DFT results

crystal & case & theory & remark & result \\
\hline
gaseous RuH2(PF3)2 & name: dihydridobis(trifluorophosphine)ruthenium & ωB97M-V//ωB97X-D3(BJ) & - & Ru 4d share of the extra electron's orbital in the relaxed anion 74 %; Ru 5s share of the extra electron's orbital in the relaxed anion 15 %; H 1s share of the extra electron's orbital in the relaxed anion 7 %; root-mean-square radius of the extra electron's orbital in the relaxed anion 1.3 Å \\
surface reaction CNH₂_ads → CNH_ads + H_ads on IrAl(110), Al/Ir termination & - & optB88-vdW//rev-vdW-DF2 & not checked against measurements & reaction energy (each species adsorbed separately) -0.18 eV \\
free-standing (001) slab of nonpolar orthorhombic (Pbcn) HfO₂ with 6 cation layers & indexed on a 4.9 × 5.7 × 5.2 Å cell, with 1 H2O taken up on each face per 28 Å² cell & r2SCAN+rVV10 & this method missed its lab check & surface energy (mean of both faces, relative to the crystal and free H2O at 0 K) 0.90 J/m²; energy change from the bare film (per H2O taken up, negative if favorable) -1.957 eV \\
clean α-MoO₃(010) surface & ligand transfer O* + NbF5 → O-NbF4* + F*, which hands F to a top Mo atom (originally bonded to 6 O), 1.29 nm² cell & RPBE//r2SCAN+rVV10 & not checked against measurements; the slab may be too thin & adsorption energy before reaction (negative if bound) 0.26 eV; reaction energy (from the separated reactants to the product) 1.29 eV; reaction energy (from the separated reactants to the product, at the best site found) 0.95 eV \\